tetragonal HfPdCuSn$_{2}$ (I$\bar{4}$m2, tetragonal) by r2SCAN → density 10.10 g/cm³, mean distance to the nearest neighbour 2.715 Å, lattice constant a 3.950 Å, lattice constant c 12.35 Å, mean distance from the Sn site to its 5 nearest neighbours 2.641 Å
rhombohedral Mg$_{2}$SeTe (R$\bar{3}$m, rhombohedral), ε_[1$\bar{1}$00] = +1%, uniaxial by SOGGA11 (remark: without LO-TO splitting) → highest zone-center phonon 313 cm-1
hexagonal Ta$_{3}$B$_{2}$S (P6$_{3}$/mmc, hexagonal) by MACE-MPA-0 (machine-learned potential) → volume 13.2 Å³/atom
tetragonal InGa$_{2}$AlP$_{4}$ (P$\bar{4}$2m, tetragonal) by r2SCAN → lowest optical phonon at the zone centre (negative if imaginary) 86.42 cm⁻¹
trigonal ScPd$_{2}$Mg$_{2}$ (P$\bar{3}$m1, trigonal) by LDA → formation energy -0.63 eV/atom
Cs2SeI4 (I4/mmm) by SCAN+rVV10 → volume 50.1 Å³/atom
HfW3 (P4/mmm) by r2SCAN → resistivity from phonons at 300 K (in the basal plane) 8.998 μΩ cm, resistivity from phonons at 300 K (along c) 9.716 μΩ cm, electron-phonon coupling constant λ 0.503, electrons' mean free path at 300 K 8.503 nm
ZnVO3 (Cmcm) by PET-OMat-S (machine-learned potential) → volume 14.6 Å³/atom